Relaxed structures from a DFT study of the reaction O-H* + FeCp2 → O-Fe(C5H5)* + CpH (first ligand exchange) on α-cristobalite SiO2(101) with 4.9 single silanols per nm²

They can include metastable forms and reference structures, such as a clean host or a free molecule. Learned potentials proposed many of the starting structures, and made any amorphous part.

A slab (C5FeH20O64Si32, net moment 4 μB), relaxed in r2SCAN+rVV10 with the first 40 atoms held:
122
Lattice="12.8567 0 0 -2.0524 12.6918 0 0 0 27.5" pbc="T T F"
H 7.08 2.814 6
H 3.353 5.987 6
H -0.375 9.16 6
H 8.755 12.333 6
H 1.73 0.184 6.474
H 10.859 3.357 6.474
H 7.132 6.53 6.474
H 3.405 9.703 6.474
O 5.86 1.102 7.332
O 2.133 4.275 7.332
O 11.262 7.448 7.332
O 7.535 10.621 7.332
Si 6.589 2.542 7.355
Si 2.862 5.715 7.355
Si -0.866 8.888 7.355
Si 8.264 12.061 7.355
Si 2.254 0.295 7.843
O 9.267 0.518 7.773
Si 11.383 3.467 7.843
O 5.539 3.691 7.773
Si 7.656 6.64 7.843
O 1.812 6.864 7.773
Si 3.929 9.813 7.843
O 10.941 10.037 7.773
O 0 2.816 7.898
O 9.129 5.989 7.898
O 5.402 9.162 7.898
O 1.675 12.335 7.898
Si 5.232 0.017 8.345
O 2.383 1.84 8.29
Si 1.505 3.19 8.345
O 11.512 5.013 8.29
Si 10.634 6.363 8.345
O 7.785 8.186 8.29
Si 6.907 9.536 8.345
O 4.058 11.358 8.29
O 7.806 2.577 8.414
O 4.078 5.75 8.414
O 0.351 8.923 8.414
O 9.481 12.096 8.414
Si 9.107 1.721 8.849
O 10.408 2.678 8.862
Si 5.378 4.891 8.851
O 6.679 5.848 8.863
Si 1.65 8.064 8.853
O 2.952 9.02 8.863
Si 10.781 11.238 8.853
O -0.776 12.196 8.863
O 5.245 0.66 9.822
O 1.516 3.831 9.825
O 10.658 7.018 9.817
O 6.902 10.162 9.834
O 8.934 1.154 10.35
O 5.194 4.296 10.342
O 1.457 7.484 10.348
O 10.598 10.666 10.354
O 9.143 5.4 11.222
Si 9.956 6.8 11.246
O 1.697 11.723 11.243
Si 4.557 0.437 11.259
O 0.036 2.206 11.266
Si 0.836 3.616 11.267
O 5.415 8.585 11.322
Si 6.22 9.989 11.288
O 3.547 1.663 11.568
O -0.172 4.837 11.585
O 8.955 8.027 11.557
O 5.247 11.238 11.589
Si 9.382 1.411 11.884
Si 5.65 4.544 11.877
Si 1.918 7.714 11.885
Si 11.056 10.895 11.892
O 10.838 0.785 12.189
O 9.522 2.986 12.217
O 7.121 3.942 12.162
O 5.765 6.119 12.193
O 3.376 7.088 12.157
O 2.041 9.286 12.226
O -0.336 10.29 12.176
O -1.696 12.464 12.251
O 5.696 0.455 12.402
Si 12.391 1.153 12.397
O 1.992 3.634 12.399
Si 8.665 4.346 12.364
O 11.104 6.805 12.387
Si 4.92 7.48 12.408
O 7.398 9.997 12.408
Si 1.219 10.664 12.38
Si 3.322 2.771 12.73
Si -0.421 5.954 12.734
Si 8.719 9.122 12.728
O 8.299 0.685 12.831
O 4.588 3.773 12.826
O 0.842 6.958 12.832
O 9.988 10.122 12.837
Si 4.996 12.329 12.777
O 8.915 5.029 13.825
O 1.482 11.323 13.848
O -0.22 1.805 13.872
O 5.122 8.039 13.915
O 2.979 2.031 14.142
H 9.831 5.002 14.139
O -0.781 5.227 14.148
O 8.406 8.361 14.136
H 0.695 1.78 14.187
H 8.719 7.454 14.227
H 6.032 8.17 14.208
H 2.385 11.245 14.186
O 4.815 11.641 14.205
H 3.395 1.178 14.309
H -0.345 4.392 14.347
H 9.141 11.145 15.002
Fe 6.241 11.533 15.36
H 10.468 0.963 15.578
C 8.416 11.437 15.748
C 10.102 0.076 16.073
H 7.776 9.478 16.621
C 7.682 10.553 16.597
C 9.137 0.03 17.107
C 6.849 11.358 17.438
H 8.642 0.882 17.549
H 6.183 10.996 18.207
